Computed values

- La6Ir2In (C2/m): DFT-r2SCAN nearest-neighbour bond length d(La–Ir) 2.64 Å, nearest-neighbour bond length d(La–In) 3.46 Å
- orthorhombic CaNSr$_2$ (Immm): r2SCAN+rVV10 reflection dip wavelength λ$_{dip}$ 600 nm, reflectivity at the bottom of the spectral dip 18 %
- monoclinic AsSb$_3$Sn$_2$Zn$_2$ (C2): r2SCAN+rVV10 modulus of rigidity (G) 28.8 GPa, tensile modulus 73.2 GPa, Poisson ratio 0.27, D$_{calc}$ 5.70 g/cc, incompressibility K 53.2 GPa, universal anisotropic index 0.55
- orthorhombic AlGeTa (F222): DFT-r2SCAN free-carrier plasma energy without interband screening 4.53 eV, minimum unscreened ħω_p over polarizations 4.44 eV, lowest plasmon frequency 18.99 eV, absorptance averaged over the solar spectrum in the opaque limit 49 %, light transmittance τ$_v$ of a 10 nm layer 24 %, spectral width of the hyperbolic regime 0.00 eV
- hexagonal AgAsLa (P6$_3$/mmc): DFT-r2SCAN enthalpy of formation -0.92 eV atom⁻¹
- orthorhombic F$_{19}$Fe$_{10}$O (Amm2): r2SCAN+U modulus of rigidity (G) 33.1 GPa, tensile modulus 90.5 GPa, Poisson ratio 0.37, D$_{calc}$ 4.29 g/cc, incompressibility K 112 GPa, universal anisotropic index 2.1
- ZrZn2Si (P4/mmm): DFT-r2SCAN main component V$_{zz}$ of the EFG tensor at Zr -1.16 ×10²¹ V/m², η$_Q$(Zr) 0.00, unsigned quadrupole coupling constant (QCC) of Zr 4.93 MHz, maximum zirconium nuclear quadrupole resonance (NQR) frequency 1.48 MHz, main component V$_{zz}$ of the EFG tensor at Zn 4.57 ×10²¹ V/m², η$_Q$(Zn) 0.97
- monoclinic Nb$_2$S$_5$SeW (Cm): r2SCAN+rVV10 free-carrier plasma energy without interband screening 2.73 eV, minimum unscreened ħω_p over polarizations 0.41 eV, lowest plasmon frequency 1.04 eV, photon-energy span of the clear window above the plasmon 1.04 eV, absorptance averaged over the solar spectrum in the opaque limit 68 %, light transmittance τ$_v$ of a 10 nm layer 65 %